Simulation summary

Ti_6 cluster adsorbed on Ru(0001), unreacted adsorbed state
functional: DFT (PBEsol)
remark: the same calculation in r2SCAN+rVV10 missed its lab check; a larger cell may hold a lower, longer shape
energy of the heaped or upright form less the flat-lying form: 2.80 eV

supported Mo_2 cluster on a single layer of MoSe₂, unreacted adsorbed state
functional: DFT (PBEsol)
remark: the same calculation in r2SCAN+rVV10 missed its lab check; rests on an intact structure that is metastable against reacting with the surface
energy of the heaped or upright form less the flat-lying form: 0.27 eV

5-atom Ag cluster on TiN(111) capped by 1 ML NH occupying the N sites of the following layer, unreacted adsorbed state
functional: RPBE
remark: the same calculation in r2SCAN+rVV10 missed its lab check; a larger cell may hold a lower, longer shape; an idealized termination
energy of the heaped or upright form less the flat-lying form: 0.51 eV

5-atom Au cluster adsorbed on Si(111) whose top Si atoms each carry one CH₃, unreacted adsorbed state
functional: rev-vdW-DF2
remark: the same calculation in r2SCAN+rVV10 missed its lab check; a larger cell may hold a lower, longer shape
energy of the heaped or upright form less the flat-lying form: 0.19 eV

6-atom Mo nucleus on a substrate-free MoS₂ monolayer with one S vacancy for every 16 top S sites, unreacted adsorbed state
functional: rev-vdW-DF2
remark: the same calculation in r2SCAN+rVV10 missed its lab check; the flat form isn't level
energy of the heaped or upright form less the flat-lying form: -0.79 eV

Mn_4 cluster adsorbed on W(110), unreacted adsorbed state
functional: DFT (PBEsol)
remark: the same calculation in r2SCAN+rVV10 missed its lab check; its magnetic state differs between methods
energy of the heaped or upright form less the flat-lying form: 1.41 eV

clean AlN(10-10) surface with an adsorbed Mn_6 cluster, unreacted adsorbed state
functional: HSE06+D3(BJ)//r2SCAN+rVV10
remark: the same calculation in r2SCAN+rVV10 missed its lab check; a larger cell may hold a lower, longer shape; the program warned about an electronic state
energy of the heaped or upright form less the flat-lying form: -0.08 eV

a 3-atom Ru cluster on hydroxylated α-Al2O3(0001), with 15.3 bridging OH per nm², unreacted with the surface
functional: DFT (PBEsol)
remark: the same calculation in r2SCAN+rVV10 missed its lab check
energy of the heaped or upright form less the flat-lying form: -0.36 eV

Al_6/h-BN monolayer, unreacted adsorbed state
functional: DFT (PBEsol)
remark: the same calculation in r2SCAN+rVV10 missed its lab check
energy of the heaped or upright form less the flat-lying form: -0.92 eV

supported Cu_2 cluster on 1L HfS₂ (1T polytype), unreacted adsorbed state
functional: rev-vdW-DF2
remark: the same calculation in r2SCAN+rVV10 missed its lab check
energy of the heaped or upright form less the flat-lying form: 0.78 eV

supported Sb_5 cluster on a single layer of WS₂, unreacted adsorbed state
functional: r2SCAN+rVV10
remark: this method missed its lab check
energy of the heaped or upright form less the flat-lying form: -0.96 eV

a 4-atom Ru cluster on bare RuAl(110), unreacted with the surface
functional: DFT (PBEsol)
remark: the same calculation in r2SCAN+rVV10 missed its lab check
energy of the heaped or upright form less the flat-lying form: 1.64 eV

cluster of 4 Ta atoms on α-cristobalite SiO₂(101) with 4.9 surface F per nm², unreacted adsorbed state
functional: r2SCAN+rVV10
remark: this method missed its lab check; rests on an intact structure that is metastable against reacting with the surface
energy of the heaped or upright form less the flat-lying form: -0.83 eV

W_3/θ-TaN(0001) with 1 ML NH occupying the next N sites, unreacted adsorbed state
functional: r2SCAN+rVV10
remark: this method missed its lab check; rests on an intact structure that is metastable against reacting with the surface; the slab's magnetism may be an artefact; an idealized termination
energy of the heaped or upright form less the flat-lying form: -2.74 eV

Fe4 cluster adsorbed on graphene, unreacted adsorbed state
functional: r2SCAN+rVV10
remark: this method missed its lab check
energy of the heaped or upright form less the flat-lying form: -0.76 eV

a 6-atom Cu cluster on Co(0001), unreacted with the surface
functional: r2SCAN+rVV10
remark: this method missed its lab check
energy of the heaped or upright form less the flat-lying form: 0.44 eV